Calculated properties

Formula	Space group	Theory	Formation energy [eV per atom]
ZrCu2P2	Pnma, #62	DFT (r2SCAN)	-0.62
BaCaZnGa2SnO8	Pc, #7	DFT (r2SCAN)	-2.25
Ag2MnTeO6	P6_322, #182	r2SCAN+U+rVV10	-1.12
Na4LiCu5O6F2	P2_1/m, #11	DFT (r2SCAN)	-1.46
Ag3CrF6	R-3, #148	DFT (r2SCAN)	-1.97
GdMoN3	C2/c	DFT (r2SCAN)	-1.07
Sb4Te7	R-3m, #166	r2SCAN+D4	-0.07
IrSbS	Pmn2_1, #31	r2SCAN+rVV10	-0.56
TaCo6Be	Fm-3m, #225	DFT (r2SCAN)	0.08
RuPdAlSi	P4/mmm, #123	DFT (r2SCAN)	-0.64
CsPb26Se26Br	Fm-3m	DFT (r2SCAN)	-0.70
Nb2SnB2	Immm, #71	DFT (r2SCAN)	-0.57